Calculated properties

[LDA] Al2 As3 Ga1 In1 P1 in Pm: formation energy referenced to the Pmm2 phases of GaAl₃PAs₃ and GaIn₃PAs₃ = 4.807 meV atom⁻¹
[HISS] GaAlIn2PAs3 in Pmm2: formation energy referenced to the Pmm2 phases of GaAl₃PAs₃ and GaIn₃PAs₃ = 10.18 meV atom⁻¹